{"formula": "pre-reactive complex of the abstraction Nb(CH3O)5 + OH → Nb(CH3O)4(HCHO) + H2O in the gas phase", "case": "S = 1/2", "xc": "ωB97X-D3(BJ)", "entropy minus the summed entropies of the isolated reactants, all at 1 bar and 298 K [J/(mol K)]": -141.6, "length of the additional Nb-O bond between the two reactants [Å]": 1.97, "Nb–O Mayer BO (additional inter-reactant bond)": 0.99, "Hirshfeld fragment charge (first reactant) [e]": 0.26, "sum of atomic spin populations over the first reactant": 1.00}
{"formula": "single ruthenium adatom at the B-type step edge, with its triangular microfacet, on hafnium (0001)", "xc": "transition-state theory on PBEsol", "remark": "the same calculation in r2SCAN+rVV10 missed its lab check on barriers; the adatom is metastable, as it's lower once it enters or rearranges the surface", "rate constant k(25 °C) per path for descent of the step by hopping [s⁻¹]": 4e-18, "rate constant k(100 °C) per path for descent of the step by hopping [s⁻¹]": 3.9e-12, "rate constant k(250 °C) per path for descent of the step by hopping [s⁻¹]": 2.5e-05, "rate constant k(400 °C) per path for descent of the step by hopping [s⁻¹]": 0.15}
{"formula": "tetragonal O3SrTi", "sg": "I4/mcm", "case": "palladium-for-titanium substitution (Pd_Ti), overall spin moment 0 μB when the defect charge is 0, 1 μB when it is -1", "xc": "r²SCAN + one-dimensional multiphonon theory with HSE06 coupling", "remark": "depends on the cell's size; may include a distortion of the host itself; other routes probably dominate; such values missed their lab check badly, and real capture can be far faster", "direct multiphonon hole capture cross-section at 300 K, charge state -1 [cm²]": 2.7e-18}
{"formula": "alpha-Al2O3", "case": "zirconium–calcium complex (Zr_Al–Ca_Al), net charge 0 e", "xc": "r2SCAN", "mean Bader charge on 3 O atoms at 1.6 Å from the defect centre [e]": -1.54, "mean Bader charge on 3 O atoms at 2.8 Å from the defect centre [e]": -1.62, "mean Bader charge on 2 Al atoms at 2.9 Å from the defect centre [e]": 2.51, "mean Bader charge on 3 O atoms at 3.0 Å from the defect centre [e]": -1.56, "mean Bader charge on 3 Al atoms at 3.0 Å from the defect centre [e]": 2.51, "mean Bader charge on 2 O atoms at 4.6 Å from the defect centre [e]": -1.67}
{"formula": "monoclinic HfO2", "sg": "P2_1/c", "case": "tin-for-hafnium substitution (Sn_Hf)", "xc": "HSE06", "nearest-neighbor Sn-O distance (charge state 0) [Å]": 2.03, "off-center displacement of Sn (charge state 0) [Å]": 0.05, "nearest-neighbor Sn-O distance (charge state -2) [Å]": 2.13, "off-center displacement of Sn (charge state -2) [Å]": 0.13}
{"formula": "S diffusion along the Σ17 (410)[001] symmetric tilt grain boundary in fcc Cu", "xc": "PBEsol", "remark": "the same calculation in r2SCAN missed its lab check", "relative stability of substitutional S (energy above the lowest-energy S state there) [eV]": 0.00, "energy of substitutional S paired with an Cu-site vacancy, relative to the lowest-energy S state there [eV]": 0.08, "relative energy of the S interstitial or interstitialcy, referenced to the most stable S state there [eV]": 0.18}
{"formula": "initially clean α-MoO3(010) surface after adsorption of 7.0 HBr molecules per nm²", "case": "1.29 nm² supercell", "xc": "r²SCAN+rVV10", "remark": "a rebuilt layer, which a real surface needn't reach; from a provisional projection; the slab may be too thin", "mean ICOHP per H-O bond, added H with 1 O neighbors [eV]": -8.98, "mean BO(H–O) by ICOBI, added H bonded to 1 O": 0.70}
{"formula": "Sn transport along the coincidence interface of Ru(0001) with TiN(111), Ti-terminated", "case": "near-coincidence 16:13 cell, rotated through 13.9°, TiN layer under 0.3% and 0.3% in-plane strain", "xc": "r2SCAN", "remark": "this method missed its lab check; an idealized interface", "Sn_Ru–V_Ru pair migration barrier along [2-1-10] [eV]": 2.43, "Sn_Ru–V_Ru pair migration barrier along [01-10] [eV]": 2.43}